When rhombohedral In₇Ga(AsF₆)₈ (space group R-3) is calculated with r2SCAN, the net magnetic moment μ is 0.00 μ_B/atom.
When monoclinic ScZrSe₆ (space group Pm) is calculated with optB86b-vdW, the net magnetic moment μ is 0.00 μ_B/atom.
We ran r2SCAN+rVV10 on monoclinic ScInS₃ (space group C2/m) and found that its net magnetic moment μ is 0.00 μ_B/atom.
We ran r2SCANh on CuNbO3F (space group P-1) and found that its net magnetic moment μ is 0.00 μ_B/atom.
We ran r2SCAN on orthorhombic Mg₂Co₅B₄ (space group Pbam) and found that its net magnetic moment μ is 0.32 μ_B/atom.
When Ti₃C₂ MXene (space group P6₃/mmc) is calculated with r2SCAN, the net magnetic moment μ is 0.00 μ_B/atom.
When orthorhombic silver bismuth disulfide (AgBiS₂) (space group Pnma) is calculated with r2SCAN+rVV10, the net magnetic moment μ is 0.00 μ_B/atom.
When triclinic LuWO₄ (space group P-1) is calculated with HSE06, the net magnetic moment μ is 0.00 μ_B/atom.
We ran r2SCAN on orthorhombic Sr₄Au₃Zn (space group Pmm2) and found that its net magnetic moment μ is 0.00 μ_B/atom.
When monoclinic LaTa₃O₉ (space group P2₁/m) is calculated with HSE06, the net magnetic moment μ is 0.00 μ_B/atom.
When NdIrSi3 (space group I4mm) is calculated with r2SCAN (remark: 4f moments left out), the net magnetic moment μ is 0.00 μ_B/atom.
We ran r2SCAN+rVV10 on Sr4GeSiS8 (space group Pmc21) and found that its net magnetic moment μ is 0.00 μ_B/atom.
When Ba6Y2Ga4O15 (space group P2/c) is calculated with HSE06, the net magnetic moment μ is 0.00 μ_B/atom.
We ran r2SCAN on monoclinic Sr₃AgSn₃ (space group C2/m) and found that its net magnetic moment μ is 0.00 μ_B/atom.
We ran r2SCAN on monoclinic Zr₂Ti₂Co₂Ga₅ (space group P2/m) and found that its net magnetic moment μ is 0.00 μ_B/atom.
We ran r2SCAN on Fe8Al3 (space group R-3m) and found that its net magnetic moment μ is 1.77 μ_B/atom.